Simulation summary

formula  system  functional  remark  result
diamond cubic Si  substitutional Rh dopant, charge state q = 0, spin S = 1/2, defect density 1×10²⁰ cm⁻³  HSE06 (partly with r2SCAN force constants) + T-matrix and Boltzmann transport  the same calculation in r2SCAN missed its lab check; leaves out scattering by the defect's spin or reorientation; rough, as its electronic state depends on the k-points  avg. phonon-defect scattering rate (ΔM only, f = 1 THz) 0.21 ns⁻¹; avg. phonon-defect scattering rate (ΔM only, f = 1.5 THz) 1.4 ns⁻¹; avg. phonon-defect scattering rate (ΔM only, f = 2 THz) 6.9 ns⁻¹; avg. phonon-defect scattering rate (ΔM only, f = 3 THz) 210 ns⁻¹; avg. phonon-defect scattering rate (ΔM only, f = 4 THz) 92 ns⁻¹; avg. phonon-defect scattering rate (ΔM only, f = 6 THz) 55 ns⁻¹
reactant complex of the gas-phase protolysis Pt(CH3)2Cp(OH) + H2O → Pt(CH3)Cp(OH)2 + CH4  calculated as a singlet  ωB97X-D3(BJ)  -  ΔS(298 K, 1 bar) relative to separated reactants -141.5 J/(mol K); sum of Hirshfeld charges on the atoms of the first reactant 0.10 e